Relaxed structures from a DFT study of the aqueous cleavage of the Si-Si bond of Si(OH)3-Si(SiH3)2GeH3 (a cluster model of SiGe) by OH⁻; 3 further explicit waters

They can include metastable forms and fragments. Learned potentials proposed many of the starting structures.

The reactants' complex (1 Ge, 19 H, 7 O and 4 Si atoms, charge -1, singlet), relaxed in B3LYP-D4 in a continuum of water:
31
pbc="F F F"
O 0.074 1.527 -1.338
Si 0.511 -0.007 -1.368
O -0.213 -0.91 -2.558
O 2.119 -0.261 -1.694
Si 0.015 -1.008 0.712
Si 0.547 -3.287 0.733
Si -2.26 -0.812 1.232
Ge 1.209 0.016 2.517
O -2.477 2.03 -1.569
O 3.691 1.393 -0.149
O -2.918 -0.412 -2.693
O 1.589 3.121 0.074
H -1.485 1.866 -1.444
H -1.193 -0.797 -2.636
H 2.745 0.284 -1.156
H -0.219 -4.023 -0.311
H 0.245 -3.927 2.043
H 1.996 -3.496 0.457
H -3.109 -1.494 0.216
H -2.577 -1.417 2.556
H -2.677 0.616 1.28
H 2.738 -0.128 2.343
H 0.891 1.525 2.625
H 0.842 -0.629 3.875
H -2.839 2.094 -0.673
H 2.987 2.079 -0.004
H 3.789 0.959 0.713
H -3.382 -0.975 -2.055
H -2.875 0.482 -2.261
H 0.964 2.525 -0.456
H 1.269 3.067 0.987

The products' complex (1 Ge, 19 H, 7 O and 4 Si atoms, charge -1, singlet), relaxed in B3LYP-D4 in a continuum of water:
31
pbc="F F F"
O -2.793 0.251 0.773
Si -1.725 0.187 2.054
O -0.984 -1.285 2.037
O -2.737 0.042 3.37
Si 0.501 -0.453 -1.483
Si -0.43 -2.587 -1.22
Si 2.649 -0.621 -2.404
Ge -0.911 0.851 -2.906
O -0.745 1.433 2.089
O -0.857 3.263 0.191
O 1.758 -1.392 2.047
O 1.838 1.304 2.246
H -2.477 0.67 -0.041
H 0.002 -1.323 2.031
H -3.357 0.771 3.512
H -1.867 -2.516 -0.853
H 0.293 -3.385 -0.197
H -0.326 -3.307 -2.519
H 3.255 0.726 -2.583
H 3.545 -1.422 -1.528
H 2.584 -1.283 -3.734
H -0.332 2.267 -3.114
H -2.319 0.998 -2.288
H -1.064 0.185 -4.289
H 0.594 0.242 -0.177
H -0.816 2.549 0.897
H -0.278 2.947 -0.517
H 2.094 -1.769 2.874
H 1.907 -0.412 2.13
H 0.825 1.369 2.177
H 2.173 1.699 1.428

An intermediate (1 Ge, 19 H, 7 O and 4 Si atoms, charge -1, singlet), relaxed in B3LYP-D4 in a continuum of water:
31
pbc="F F F"
O -2.12 -0.065 -2.364
Si -1.457 0.085 -0.808
O -1.488 -1.689 -0.653
O -2.398 0.145 0.604
Si 0.911 0.14 -0.588
Si 2.011 -1.672 -1.586
Si 1.961 2.065 -1.416
Ge 1.582 0.074 1.714
O -1.564 1.892 -0.861
O -0.539 -3.246 1.304
O -0.893 3.285 1.374
O -1.923 -1.36 2.885
H -2.314 0.78 -2.794
H -1.313 -2.134 -1.494
H -2.603 1.05 0.879
H 1.639 -1.808 -3.024
H 1.673 -2.96 -0.921
H 3.492 -1.52 -1.532
H 1.696 3.256 -0.562
H 3.44 1.896 -1.49
H 1.489 2.401 -2.79
H 0.675 0.954 2.607
H 3.027 0.601 1.892
H 1.552 -1.354 2.304
H -1.16 2.308 -1.636
H -0.846 -2.664 0.554
H 0.402 -3.038 1.405
H -0.298 2.692 1.858
H -1.11 2.786 0.544
H -2.113 -0.797 2.1
H -1.412 -2.101 2.494

An intermediate (1 Ge, 19 H, 7 O and 4 Si atoms, charge -1, singlet), relaxed in B3LYP-D4 in a continuum of water:
31
pbc="F F F"
O 2.699 0.073 0.329
Si 2.458 0.223 1.947
O 1.876 -1.177 2.565
O 1.514 1.49 2.336
Si -0.136 -0.038 -1.531
Si -2.449 -0.442 -1.592
Si 0.224 -0.08 -3.851
Ge -0.285 2.358 -1.286
O 3.902 0.58 2.634
O -1.914 -1.437 2.318
O -1.135 1.187 2.38
O 0.19 -2.445 0.847
H 1.898 -0.101 -0.225
H 1.305 -1.729 1.977
H -2.718 -1.477 1.778
H -3.252 0.378 -2.555
H -3.093 -0.219 -0.26
H -2.757 -1.864 -1.942
H -0.723 0.724 -4.686
H 0.153 -1.469 -4.406
H 1.586 0.417 -4.222
H -0.913 3.136 -2.482
H 1.095 3.036 -1.054
H -1.145 2.788 -0.061
H 0.319 -3.342 0.502
H -1.43 1.58 1.542
H -1.226 -1.893 1.78
H -1.425 0.24 2.339
H 0.525 1.356 2.361
H 4.65 -0.01 2.462
H 0.208 -1.844 0.058
